DFT results

With r²SCAN, we obtain for the (10-10) surface of Pd2NiAu (R-3m) (6.4 Å film) a work function of 4.9 eV.
With HSE06, we obtain for the (100) surface of ScPd5Ag2 (I4/mmm) (8.0 Å film) a work function of 4.5 eV.
With PBEsol, we obtain for the (100) surface of Ni3CuAl2 (Cmmm) (5.2 Å film) a work function of 4.6 eV.
With rMS-RPBEl, we obtain for a (0 1 0) slab of orthorhombic HfIrAl2 (Cmcm, #63) (19.1 Å thin film) a work function of 3.5 eV.